Simulation summary

BCl<sub>3</sub> adsorbate on Ge(111) with a complete Ge–Cl termination layer, coverage 0.80 per nm², intact by r2SCAN+rVV10 => slab deformation energy 0.00 eV, E<sub>def</sub>(adsorbate) 0.00 eV, interaction energy of the deformed adsorbate and surface -0.28 eV, non-local van der Waals contribution to the adsorption energy -0.19 eV, ΔZPE_ads 0.01 eV, highest harmonic ν̃ of the adsorbate 945 cm⁻¹
MeOH adsorbed on bare TiC(100), coverage 0.82 per nm², intact by r2SCAN+rVV10 => slab deformation energy 0.06 eV, E<sub>def</sub>(adsorbate) 0.01 eV, interaction energy of the deformed adsorbate and surface -0.91 eV, non-local van der Waals contribution to the adsorption energy -0.20 eV, ΔZPE_ads 0.06 eV, highest harmonic ν̃ of the adsorbate 3717 cm⁻¹
SiHMe3 adsorbed on GaN(0001), with OH on three in four of the top Ga atoms and H2O on the rest, coverage 0.95 per nm², intact by r2SCAN+rVV10 (remark: the slab has an unscreened polarization field; the surface is metastable, as it has a lower form) => slab deformation energy 0.01 eV, E<sub>def</sub>(adsorbate) 0.01 eV, interaction energy of the deformed adsorbate and surface -0.38 eV, non-local van der Waals contribution to the adsorption energy -0.26 eV
F<sub>2</sub> on anatase TiO<sub>2</sub>(101) fluorinated to 5.2 nm⁻² terminal F plus 5.2 nm⁻² bridging F, coverage 0.86 per nm², intact by r2SCAN+rVV10 (remark: at best metastable, as a reacted form is lower in r2SCAN+rVV10) => slab deformation energy 0.00 eV, E<sub>def</sub>(adsorbate) 0.00 eV, interaction energy of the deformed adsorbate and surface -0.16 eV, non-local van der Waals contribution to the adsorption energy -0.10 eV, ΔZPE_ads 0.02 eV, highest harmonic ν̃ of the adsorbate 1037 cm⁻¹
SiH<sub>2</sub>Cl<sub>2</sub> on a GaAs(110) slab terminated by one OH per top Ga atom and one H per top As atom, coverage 0.74 per nm², intact by r2SCAN+rVV10 (remark: the surface is metastable, as it has a lower form; at best metastable, as a reacted form is lower in r2SCAN+rVV10) => slab deformation energy 0.38 eV, E<sub>def</sub>(adsorbate) 1.03 eV, interaction energy of the deformed adsorbate and surface -2.10 eV, non-local van der Waals contribution to the adsorption energy -0.30 eV, ΔZPE_ads 0.04 eV, highest harmonic ν̃ of the adsorbate 2258 cm⁻¹
SiMe3(NHSiMe3) adsorbed on hydroxylated wurtzite ZnO(0001), with 5.6 bridging OH per nm², coverage 0.92 per nm², intact by r2SCAN+rVV10 (remark: the slab has an unscreened polarization field; a bond of the surface opens) => slab deformation energy 0.18 eV, E<sub>def</sub>(adsorbate) 0.03 eV, interaction energy of the deformed adsorbate and surface -1.22 eV, non-local van der Waals contribution to the adsorption energy -0.56 eV
O<sub>3</sub> adsorbed on the clean InAs(110) surface, coverage 0.64 per nm², intact by r2SCAN+rVV10 (remark: at best metastable, as a reacted form is lower in r2SCAN+rVV10; a bond of the surface opens) => slab deformation energy 1.96 eV, E<sub>def</sub>(adsorbate) 1.49 eV, interaction energy of the deformed adsorbate and surface -5.77 eV, non-local van der Waals contribution to the adsorption energy -0.14 eV, ΔZPE_ads 0.02 eV, highest harmonic ν̃ of the adsorbate 842 cm⁻¹
NF<sub>3</sub> adsorbate on Si(110) with a complete Si–H termination layer, coverage 0.80 per nm², intact by r2SCAN+rVV10 (remark: at best metastable, as a reacted form is lower in r2SCAN+rVV10) => slab deformation energy 0.00 eV, E<sub>def</sub>(adsorbate) 0.00 eV, interaction energy of the deformed adsorbate and surface -0.15 eV, non-local van der Waals contribution to the adsorption energy -0.10 eV, ΔZPE_ads 0.01 eV, highest harmonic ν̃ of the adsorbate 1039 cm⁻¹